Computed values

formula, space group, method, formation energy [eV/atom], experiment
UNiBi2, P4/nmm, r2SCAN, -0.26, -
Pb2HfTiO6, R3m, HSE06, -2.45, -
Ba2LuNbO6, Fm-3m, HSE06, -3.21, -
K3TaS4, Cmc21, PBE, -1.28, -
KMg4BiAs2, R-3m, r²SCAN+rVV10, -0.66, -
Os2MnAl, Fm-3m, r2SCAN, -0.33, -
ScCuSi, Pnma, PBE, -0.67, -
CaNiN, P42/mmc, r2SCAN, -0.76, -
Co2V2O7, Fdd2, r²SCAN+U, -1.99, -
Cs2Rb4SbP, R-3m, r²SCAN+rVV10, -0.43, -
LiMnCoAs, F-43m, r2SCAN, -0.24, -
TlGaSe2, I-4m2, r2SCAN, -0.64, -
Tl2NiPdF6, Fm-3m, r²SCAN+U, -1.93, -
RbFeAlF7, P4mm, r2SCAN, -3.21, -
Bi2HgTiO6, R3, HSE06, -1.52, -
Ca2RuO4, P21/c, r2SCAN, -2.38, -
Ta2WReS2, P4mm, r²SCAN+rVV10, -0.47, -
TlAuI2, I4/mcm, r²SCAN+rVV10, -0.35, -
rock-salt KCl, -, PBE, -2.00, formation enthalpy = -436.5 kJ/mol (298 K)
Ni2BeSi, Fm-3m, r2SCAN, -0.52, -
AcTcO3, R-3c, r2SCAN, -2.54, -
Na3ICl2, C2/c, PBE, -1.61, -
Y3Ni2Ge3Si, Cm, r2SCAN, -0.83, -
Y2Fe15Ga2, R-3m, r2SCAN, -0.02, -
Sc3SiC4, Immm, r2SCAN, -0.47, -
Rh3Al4, P4/mmm, PBE, -0.91, -
NaLiO, R-3, r2SCAN, -1.52, -
POBrCl2, Pnma, r²SCAN+rVV10, -1.14, -
Hf3Ta2Ir3, Cmcm, r2SCAN, -0.67, -
Co4NiPt, Amm2, r2SCAN, -0.05, -
ordered W0.75Mo0.25C, P-6m2, PBE, -0.14, -
La2Cu2O5, P2/c, r2SCAN, -2.34, -